MACE-MPA-0 (machine-learned potential) gives CuMg2AlTe4 (space group I-42m, no. 121) an elastic stiffness coefficient c44 of 21.51 GPa, a highest zone-center phonon frequency of the computed cell of 276.2 1/cm, a Poisson's ratio (Voigt–Reuss–Hill average) of 0.338, a vL (polycrystal) of 3.855 km/s, an aggregate shear-wave velocity VS of 1.905 km/s and an elastic-constant Debye temperature TD of 202.1 K.